Calculated properties

Within r2SCAN+rVV10, YBi (No. 194) is found to have an EFG V$_{zz}$ (Y) of -4.35 ×10²¹ V/m², a quadrupole asymmetry parameter for yttrium of 0.00, an EFG V$_{zz}$ (Bi) of 2.45 ×10²¹ V/m², a quadrupole asymmetry parameter for bismuth of 0.00, an unsigned quadrupole coupling constant (QCC) of Bi of 25.0 MHz and a maximum bismuth nuclear quadrupole resonance (NQR) frequency of 4.16 MHz.

Sr$_2$PdAu$_3$As$_4$ (No. 115) was studied in r²SCAN, where its Sr-4d N(E$_F$) per eV per Sr atom equals 0.21, its Pd-4d N(E$_F$) per eV per Pd atom equals 0.45, its Au-5d N(E$_F$) per eV per Au atom equals 0.15, its As-4s N(E$_F$) per eV per As atom equals 0.033 and its As-4p N(E$_F$) per eV per As atom equals 0.50.

Within r²SCAN, Sr$_3$Au$_4$ (No. 148) is found to have a lightness (L*) of 73, a color coordinate a* of 2, a yellowness (b*) of 0.00 and a CIE 1976 a,b chroma of 2.

RbNaMgCl4 (P21/m) was studied in r2SCAN+rVV10, where its E above hull equals 82 meV/atom, its cohesive energy E$_c$ equals 3.47 eV atom⁻¹ and its D$_{calc}$ equals 2.34 g/cm³.

GdYRh$_2$Ga (No. 44) was studied in r²SCAN, where its mean Gd Bader volume equals 18.0 Å3, its mean Y Bader volume equals 15.7 Å3, its mean Rh Bader volume equals 24.2 Å3 and its mean Ga Bader volume equals 18.5 Å3.

PbHgTc$_2$O$_8$ (No. 166) was studied in r2SCAN + SOC, where its spin splitting ΔE$_{VB}$ equals 0.00 meV, its valence-band linear Rashba/Dresselhaus spin-splitting coefficient equals 0.00 eV Å, its conduction-band spin splitting equals 0.00 meV and its conduction-band spin-splitting coefficient α equals 0.00 eV Å.

Within r2SCAN+U+rVV10, KCu2MoBr8 (P-1) is found to have an average on-site plus induced spin moment μ$_s$ per Cu of 1 μB and an average on-site plus induced spin moment μ$_s$ per Mo of 3 μB.

TiNiRuZn (No. 47) was studied in r²SCAN, where its (ρλ)_max (worst transport axis) equals 38.0 ×10⁻¹⁶ Ω m².

Within r2SCAN+rVV10, HoErGeBr$_2$ (No. 156) is found to have a m$_n$* parallel to the (001) plane of 0.22 m_e and an effective mass of electrons along the crystallographic c axis of 1.1 m_e.

RhBiAs (No. 14) was studied in r²SCAN, where its solar absorptance α$_s$ (opaque) equals 46 %, its visible transmittance T$_{vis}$ at a film thickness of 10 nm equals 14 %, its spectral width of the hyperbolic regime equals 0.00 eV and its mean ε2 over 800–2500 nm (interband only, no Drude term) equals 23.

Within r2SCAN+U, K2V3O8 (P4bm) is found to have a band-gap shift per unit pressure of -31.0 meV/GPa, a calculated bandgap volume deformation potential α$_V$ of 0.93 eV, a calculated slope of the minimum direct gap vs. ln(V/V$_0$) of 0.96 eV, a d(log moment)/d(log volume) of 0.08 and a hydrostatic bulk modulus of 30.1 GPa.

Within r²SCAN, PdCuSb2 (P-3m1) is found to have an EFG V$_{zz}$ (Pd) of -1.79 ×10²¹ V/m², a quadrupole asymmetry parameter for palladium of 0.00, an unsigned quadrupole coupling constant (QCC) of Pd of 28.6 MHz, a maximum palladium nuclear quadrupole resonance (NQR) frequency of 8.57 MHz, an EFG V$_{zz}$ (Cu) of -3.72 ×10²¹ V/m² and a quadrupole asymmetry parameter for copper of 0.00.